Formula, Symmetry, Theory, ρ [g/cc], Cohesive energy (E_coh) [eV atom⁻¹], Total DOS at the Fermi energy [per eV per atom]
CaNiPt, Imma, r2SCAN meta-GGA, 9.70, 4.80, 0.88